Simulation summary

When W$_2$V$_2$Ge$_3$Si$_5$ (No. 6) is calculated with optB88-vdW, the calculated band gap is 0.0 eV. When Al$_3$PAs$_2$ (No. 44) (-1.5% uniaxial strain parallel to [010]) is calculated with GGA-PBEsol (remark: without LO-TO splitting), the highest zone-center phonon frequency is 423 cm⁻¹.